Computed values

* SiO2/Si(110), added P atom (bonded to 3 O at 1.59 to 1.64 Å; 4.3 Å into the amorphous SiO2 from the interface) at a Si dangling bond (backed by three O) with P in place of the Si (charge 0; 4.3 Å into the amorphous SiO2 from the interface) in a stack: HSE06 ΔSCF (remark: atoms' shifts narrowly missed their lab check; one small model of the interface) P 2p3/2 peak position in binding energy (zero at the Si VBM, one-point experimental calibration) 132.71 eV